1. NaAlP2S6 (Fdd2), V_S[0] defect (site 1 of 3), supercell size: 40 atoms, reference: pure elements: SevenNet-0 (machine-learned potential) formation energy 0.7 eV
2. In2Al3As3Sb2 (Imm2): r2SCAN unit cell dimension a 4.262 Å, unit-cell edge length b 4.263 Å, c lattice constant 30.25 Å
3. RbTlS (R3m), Ba_Rb defect, 1 of 12 replaced: HSE06 theoretical max. energy gap near EF 1.423 eV, theoretical energy of the lowest unoccupied state relative to the highest occupied state 0.596 eV, total magnetization of the cell 1 μB, maximum local spin moment 0.073 μB
4. CdAs2 (Pna21): HSE06 theoretical max. energy gap near EF 1.635 eV, theoretical energy of the lowest unoccupied state relative to the highest occupied state 1.635 eV [measured: CdAs2 (I4122): band gap = 1.0 eV (approximate value, crystalline)]
5. VMo11 (Immm): PET-MAD-S 1.6 (machine-learned potential) enthalpy of formation 0.0 eV/atom
6. CsBi2Br7 (P-1): PBE0-1/3 theoretical max. energy gap near EF 4.972 eV, theoretical energy of the lowest unoccupied state relative to the highest occupied state 4.972 eV
7. Ca7CuPt2O12 (C2), H substituting for O (site 3 of 6), 1 in 24: r2SCAN unit cell dimension a 9.208 Å, unit-cell edge length b 9.263 Å, c lattice constant 6.490 Å, mean separation between the doped site and its nearest neighbour (NN) 1.589 Å, relative change in volume per atom 0.220 %
8. AgC2S2O6F6 (P-1), sheet, 1 layer: LDA theoretical band gap Eg 0.0 eV